DFT results

Within the study of a defect in HSE06 (with r²SCAN's lattice and size correction), an oxygen antisite on the vanadium site (O(V)) in zircon-type lanthanum vanadate is found to have an E_C − E_D (HSE06) of 3.57 eV, a defect acceptor charge transition level (CTL) relative to E_V from the HSE06 hybrid functional of 2.51 eV and a distance of the deepest charge transition level from the closer band edge, calculated with HSE06 of 2.16 eV.

Within DFT-r2SCAN, a neutral oxygen vacancy defect (Vac(O)) in NaNiAsO4 (No. 148) is found to have a total magnetic moment difference (cell with one vacancy minus perfect cell) of 0.00 μ_B.

The (20-21) surface of BaPd3Tl2 (P6mm) was studied in DFT-r2SCAN, where its surface energy per unit area equals 0.8 J/m2.

Within DFT-r2SCAN, an α-lithium aluminate(10-17) slab (No. 166) is found to have a surface energy per unit area of 1.2 J/m2.